Calculated properties

Crystal & Symmetry & Method & Energy of formation [eV/atom] \\
\hline
ZnGa6SiAs8 & F-43m & r2SCAN & -0.38 \\
La2Lu(BO3)3 & P21/c & r2SCAN & -3.31 \\
Sr3Rh & C2/m & r²SCAN+rVV10 & -0.13 \\
CsTlTi4V6O24 & R-3 & HSE06 & -2.63 \\
ordered PdTe0.25Se0.75 & R3m & rev-vdW-DF2 & -0.20 \\
Cs2Tl8Al10HfGe9O40 & P1 & HSE06 & -2.17 \\
Cd2Si3Se7S & Cm & r2SCAN & -0.61 \\
CsPt2SnGe & I4mm & PBEsol & -0.43 \\
Ta8MoGa2Ge & Cccm & r2SCAN & -0.15 \\
HfBr2 & P63/mmc & HSE06+D3 & -1.32 \\
LiMo2O6 & R3 & r²SCAN+rVV10 & -2.17 \\
BaHgTe2 & I-42d & r²SCAN+rVV10 & -1.01 \\